Calculations on a (001)-oriented surface of cobalt (Co) (Fm3̄m, No. 225) (19.3 Å thick) with vdW-DF-cx yield a density of states within about 0.2 eV of the Fermi energy of 1.160 states/eV per atom, a spin polarisation in the vicinity of the Fermi level of -72.12 % and a maximum local spin moment of 1.807 Bohr magnetons.